First-principles data

ilmenite-type CuO3V (space group R-3) was studied in r²SCAN, where its net magnetic moment μ equals 0.00 μB per atom.